Simulation summary

## Si dangling bond back-bonded to three N atoms near the interface of Si3N4 on the polar faces of Al0.25Ga0.75N, 5.1 Å into the amorphous Si3N4 from interface 2, the N face, (000-1), of Al0.25Ga0.75N against Si3N4, total charge 0, reaction: Si• + H2 → Si-H + H
LC-ωPBE results
remark: one path at one site in one model; not checked against measurements
forward barrier: 0.44 eV
reverse barrier: 0.24 eV
reaction energy (final less initial state): 0.20 eV

## a regular Si-O bond near the interface of SiO2 on the polar faces of 4H-SiC, 1.7 Å into the amorphous SiO2 from interface 1, the Si face, (0001), of 4H-SiC against SiO2, total charge 0, reaction: Si-O + H2 → Si-H + H-O
r2SCAN+rVV10 results
remark: one path at one site in one model; not checked against measurements
forward barrier: 3.02 eV
reverse barrier: 1.11 eV
reaction energy (final less initial state): 1.91 eV

## an O vacancy near the interface of amorphous Al2O3 on bixbyite In2O3(001), 0.0 Å into the bixbyite In2O3 from interface 1, total charge 0, reaction: the O vacancy + H2 → 2 H on its cations
RPBE results
remark: one path at one site in one model; not checked against measurements
forward barrier: 0.91 eV
reverse barrier: 0.76 eV
reaction energy (final less initial state): 0.15 eV

## O-vacancy defect near the interface of an amorphous Al2O3 film on amorphous InGaZnO4, 2.4 Å into the amorphous InGaZnO4 from interface 1, total charge +2, reaction: H in the O vacancy + H on a nearby anion → the vacancy + H2
HISS results
remark: one path at one site in one model; the reactants have a lower arrangement; not checked against measurements
forward barrier: 1.26 eV
reaction energy (final less initial state): 0.92 eV